formula	space group	functional	result
Ca₄V₂O₉	P2₁/c	the study of doping limits (r²SCAN, against HSE06's band edges)	n-type doping limit below the conduction-band bottom 0.79 eV
AgZn₂GaO₄	I4̄2m	the study of doping limits (r²SCAN, against HSE06's band edges)	n-type doping limit below the conduction-band bottom -0.23 eV; p-type doping limit above the valence-band top 1.27 eV; lower doping limit -0.23 eV